According to r2SCAN+rVV10, YCoWO6 [Pna21] has a shear modulus of 108 GPa and a Young's modulus of 274 GPa.

At the r2SCAN+D4 level, CuBS [R3m, rhombohedral] shows a shear modulus of 65 GPa and a Young's modulus of 163 GPa.